hydroxylated wurtzite ZnO(0001) (5.6 bridging OH/nm²), surface Zn atom (bonded to 3 O, and to O of the adsorbate; 1.3 Å below the adsorbate-free surface's top heavy atom) beside adsorbed atomic O, coverage 0.92 × 10¹⁴ cm⁻² by r2SCAN ΔSCF on r2SCAN+rVV10 geometries (remark: the slab has an unscreened polarization field; the slab's own field lowers the top's lines by roughly 0.2 eV against the substrate's; a bond of the surface opens) => XPS chemical shift of Zn 2p3/2 from the substrate component 0.41 eV, Zn 2p3/2 initial-state shift vs. the substrate line 0.21 eV